{"formula": "4H-CSi", "case": "Ag(i) center, spin magnetic moments of 0 and 1 μB in charge states +1 and 0, respectively", "xc": "DFT-r2SCAN", "remark": "one charge is never the lowest (negative U); one vibration describes it poorly; from an extrapolated curve; such barriers missed their lab check, and real ones can be far lower", "classical capture barrier from the configuration-coordinate curves (electron capture at charge +1) [eV]": 0.23, "Marcus capture barrier (electron capture at charge +1) [eV]": 0.03, "Marcus capture barrier (hole capture at charge 0) [eV]": 0.17}
{"formula": "monoclinic HfO2", "sg": "P21/c", "case": "Te on O's site, on the O site with 3 Hf neighbours at a mean 2.08 Å, net spin 0 μB at charge 0 and 1 μB at charge -1", "xc": "DD-r²SCAN", "remark": "from an extrapolated curve; such barriers missed their lab check, and real ones can be far lower", "classical capture barrier from the configuration-coordinate curves (electron capture at charge 0) [eV]": 0.00, "Marcus capture barrier (electron capture at charge 0) [eV]": 0.01}
{"formula": "wurtzite GaN", "sg": "P63mc", "case": "Ti(i) center, spin magnetic moments of 0 and 1 μB in charge states +4 and +3, respectively", "xc": "DFT-r2SCAN", "remark": "from an extrapolated curve; such barriers missed their lab check, and real ones can be far lower", "classical capture barrier from the configuration-coordinate curves (electron capture at charge +4) [eV]": 0.73}
{"formula": "diamond cubic Si", "case": "(Pd(Si) + H(i)) complex, spin magnetic moments of 0 and 1 μB in charge states +1 and 0, respectively", "xc": "DD-r²SCAN", "remark": "the carrier changes its orbital on the way; from an extrapolated curve; such barriers missed their lab check, and real ones can be far lower", "classical capture barrier from the configuration-coordinate curves (electron capture at charge +1) [eV]": 1.40}
{"formula": "monoclinic HfZrO4 (hafnium zirconium oxide)", "sg": "Pc", "case": "V(Zr) center, μ_tot(q = -3) = 1 μB, μ_tot(q = -4) = 0 μB, q = -4 in a metastable atomic configuration", "xc": "DD-r²SCAN", "remark": "one charge is never the lowest (negative U); such barriers missed their lab check, and real ones can be far lower", "classical capture barrier from the configuration-coordinate curves (electron capture at charge -3) [eV]": 0.94, "Marcus capture barrier (electron capture at charge -3) [eV]": 0.91}
{"formula": "β-N4Si3", "case": "Ge(N) center, N site surrounded by 3 Si atoms averaging 1.73 Å away, m_tot(q = +2) = 1 μB, m_tot(q = +1) = 0 μB", "xc": "DD-r²SCAN", "remark": "one charge is never the lowest (negative U); such barriers missed their lab check, and real ones can be far lower", "classical capture barrier from the configuration-coordinate curves (hole capture at charge +1) [eV]": 0.00, "Marcus capture barrier (hole capture at charge +1) [eV]": 0.00}
{"formula": "beta-Ga2O3", "sg": "C2/m", "case": "Ag(Ga) center, Ga site surrounded by 6 O atoms averaging 2.00 Å away, m_tot(q = +1) = 1 μB, m_tot(q = 0) = 2 μB", "xc": "HISS", "remark": "the host also self-traps holes; from an extrapolated curve; such barriers missed their lab check, and real ones can be far lower", "classical capture barrier from the configuration-coordinate curves (hole capture at charge 0) [eV]": 0.04}
{"formula": "α-Al2O3", "case": "V(Al) center, spin magnetic moments of 1 and 0 μB in charge states -2 and -3, respectively", "xc": "DFT-r2SCAN", "remark": "less sure for a partly filled level; from an extrapolated curve; such barriers missed their lab check, and real ones can be far lower", "classical capture barrier from the configuration-coordinate curves (hole capture at charge -3) [eV]": 0.26}
{"formula": "alpha-quartz O2Si", "case": "C(i) center, spin magnetic moments of 1 and 0 μB in charge states -1 and -2, respectively", "xc": "DFT-HSE06", "remark": "such barriers missed their lab check, and real ones can be far lower", "classical capture barrier from the configuration-coordinate curves (electron capture at charge -1) [eV]": 0.04, "Marcus capture barrier (electron capture at charge -1) [eV]": 0.03}
{"formula": "baddeleyite (O2Zr)", "case": "V(Zr) center, μ_tot(q = -2) = 0 μB, μ_tot(q = -3) = 1 μB, q = -3 in a metastable atomic configuration", "xc": "DD-r²SCAN", "remark": "one charge is never the lowest (negative U); one vibration describes it poorly; the host also self-traps holes; such barriers missed their lab check, and real ones can be far lower", "classical capture barrier from the configuration-coordinate curves (hole capture at charge -3) [eV]": 0.42}
{"formula": "monoclinic InGaZnO4 (indium gallium zinc oxide)", "sg": "P2/m", "case": "Se(O) center, with an ordered cation distribution, O site with local environment 1 Ga + 3 In, mean neighbour distance 2.15 Å, net spin moment 0 μB when the charge is +6 and 1 μB when it is +5, in a metastable geometry when it is +6", "xc": "DD-r²SCAN", "remark": "it has rearranged away from the named sites; the same atoms are lower as another defect; a lower electronic state was found; one charge is never the lowest (negative U); an unsure charge correction; one vibration describes it poorly; such barriers missed their lab check, and real ones can be far lower", "classical capture barrier from the configuration-coordinate curves (hole capture at charge +5) [eV]": 0.37}
{"formula": "zincite (OZn)", "case": "(V(O) + H(i)) complex, μ_tot(q = +3) = 0 μB, μ_tot(q = +2) = 1 μB, q = +3 in a metastable atomic configuration", "xc": "DD-r²SCAN", "remark": "one charge is never the lowest (negative U); the pair isn't bound at some charges; one vibration describes it poorly; from an extrapolated curve; such barriers missed their lab check, and real ones can be far lower", "classical capture barrier from the configuration-coordinate curves (electron capture at charge +3) [eV]": 0.09, "Marcus capture barrier (electron capture at charge +3) [eV]": 0.04, "Marcus capture barrier (hole capture at charge +2) [eV]": 0.06}
{"formula": "A-La2O3", "case": "V(O) center, 6-fold La-coordinated O site, mean distance 2.73 Å, total magnetic moment 0 μB for q = +2 and 1 μB for q = +1, metastable configuration for q = +2", "xc": "DFT-r2SCAN", "remark": "such barriers missed their lab check, and real ones can be far lower", "classical capture barrier from the configuration-coordinate curves (electron capture at charge +2) [eV]": 0.19, "Marcus capture barrier (electron capture at charge +2) [eV]": 0.27}
{"formula": "wurtzite AlN", "case": "(Y(Al) + V(Al)) complex, μ_tot(q = -1) = 2 μB, μ_tot(q = -2) = 1 μB, q = -2 in a metastable atomic configuration", "xc": "DD-r²SCAN", "remark": "from an extrapolated curve; such barriers missed their lab check, and real ones can be far lower", "classical capture barrier from the configuration-coordinate curves (hole capture at charge -2) [eV]": 2.10}
{"formula": "bixbyite In2O3", "case": "V(In) center, In site surrounded by 6 O atoms averaging 2.19 Å away, m_tot(q = 0) = 1 μB, m_tot(q = -1) = 0 μB", "xc": "DD-r²SCAN", "remark": "one charge is never the lowest (negative U); the host also self-traps holes; from an extrapolated curve; such barriers missed their lab check, and real ones can be far lower", "classical capture barrier from the configuration-coordinate curves (hole capture at charge -1) [eV]": 0.25}
{"formula": "zincblende GeSi", "sg": "F-43m", "case": "Mn(Si) center, ordered compound, not a random alloy, M_tot(q = -1) = 4 μB, M_tot(q = -2) = 5 μB", "xc": "DFT-r2SCAN", "remark": "from an extrapolated curve; such barriers missed their lab check, and real ones can be far lower", "classical capture barrier from the configuration-coordinate curves (hole capture at charge -2) [eV]": 2.16}